We ran r2SCAN with semicore states on an O atom (bonded to 3 In and 1 Zn at 2.15 to 2.19 Å) in low-density non-crystalline InGaZnO4 (mass density 5.53 g/cm³) (melt-quench model no. 8, without defects) (remark: such values missed their lab check; a learned potential made the glass) and found that its ¹⁷O quadrupolar coupling constant C_Q is 4.78 MHz.
We ran transition-state theory on rev-vdW-DF2//r2SCAN+rVV10 on the reaction Ru(tmm)(CO)3 → Ru(tmm)(CO)2* + CO (Ru(tmm)(CO)3 = tricarbonyl(trimethylenemethane)ruthenium) at a full inhibitor layer of HCOOH (bound by HCOOH + OH* → CHO2* + H2O; 4.1 per nm²), less one molecule per cell, on a-SiO2 with a surface OH coverage of 4.1 per nm² (1.45 nm² supercell, gas pressure 10 Pa) (remark: not checked against measurements; one patch of a glass that a learned potential made; the slab has a lower form; with estimated vibrations) and found that its common logarithm of the net per-site reaction rate in s⁻¹ at 150 °C, competition from other reactions ignored is -19.0, its common logarithm of the net per-site reaction rate in s⁻¹ at 250 °C, competition from other reactions ignored is -15.7 and its common logarithm of the net per-site reaction rate in s⁻¹ at 350 °C, competition from other reactions ignored is -13.5.
When H bound to the Mo vacancy in Mo3Si (space group Pm-3n) (3 Mo and 1 Si around the H atom, energy to form the vacancy counted, H2 gas as the H source, removed Mo placed in a pure Mo reservoir) is calculated with PBEsol on rescaled r2SCAN geometries (remark: not checked against measurements), the heat of solution without zero-point correction is 2.17 eV and the energy of solution corrected for zero-point vibrations using r2SCAN frequencies is 2.26 eV.
When an ordered monolayer of the thiol C8H18S (R-SH → RS* + ½ H2, R = octyl) on adsorbate-free Au(111) surface (3.92 molecules per square nanometre, with 2 in the computational cell) is calculated with r2SCAN+rVV10 on rev-vdW-DF2 geometries (remark: this kind of calculation missed its lab check; without the metal adatoms that real thiolates bind; such changes were mostly too negative; without the herringbone reconstruction), the ΔWF upon coating is -1.29 eV.